Formula; Symmetry; Theory; Result
Sc2VTe4; Cm; r2SCAN+rVV10; "one-dimensional rms displacement of Sc atoms at 298 K 0.096 Å; one-dimensional rms displacement of V atoms at 298 K 0.098 Å; one-dimensional rms displacement of Te atoms at 298 K 0.093 Å"
LiBaF3; Pm-3m; r2SCAN meta-GGA; "one-dimensional rms displacement of Li atoms at 298 K 0.107 Å; one-dimensional rms displacement of Ba atoms at 298 K 0.084 Å; one-dimensional rms displacement of F atoms at 298 K 0.104 Å"
O′3-type Na3Co2SbO6; -; r2SCAN+U; "one-dimensional rms displacement of Na atoms at 298 K 0.095 Å; one-dimensional rms displacement of Co atoms at 298 K 0.070 Å; one-dimensional rms displacement of Sb atoms at 298 K 0.057 Å; one-dimensional rms displacement of O atoms at 298 K 0.075 Å"
MgNi2IrO6; R3; r2SCAN+U; "one-dimensional rms displacement of Mg atoms at 298 K 0.072 Å; one-dimensional rms displacement of Ni atoms at 298 K 0.064 Å; one-dimensional rms displacement of Ir atoms at 298 K 0.051 Å; one-dimensional rms displacement of O atoms at 298 K 0.071 Å"
NdPd3S4; Pm-3n; r2SCAN meta-GGA; "one-dimensional rms displacement of Nd atoms at 298 K 0.094 Å; one-dimensional rms displacement of Pd atoms at 298 K 0.093 Å; one-dimensional rms displacement of S atoms at 298 K 0.085 Å"
AgCuGaF6; C2/c; r2SCAN meta-GGA; "one-dimensional rms displacement of Ag atoms at 298 K 0.132 Å; one-dimensional rms displacement of Cu atoms at 298 K 0.121 Å; one-dimensional rms displacement of Ga atoms at 298 K 0.113 Å; one-dimensional rms displacement of F atoms at 298 K 0.145 Å"
Ba2CuO2Se; P4/mmm; r2SCAN meta-GGA; "one-dimensional rms displacement of Ba atoms at 298 K 0.086 Å; one-dimensional rms displacement of Cu atoms at 298 K 0.079 Å; one-dimensional rms displacement of O atoms at 298 K 0.092 Å; one-dimensional rms displacement of Se atoms at 298 K 0.098 Å"
LaAlTe3; C2/m; r2SCAN+rVV10; "one-dimensional rms displacement of La atoms at 298 K 0.113 Å; one-dimensional rms displacement of Al atoms at 298 K 0.120 Å; one-dimensional rms displacement of Te atoms at 298 K 0.120 Å"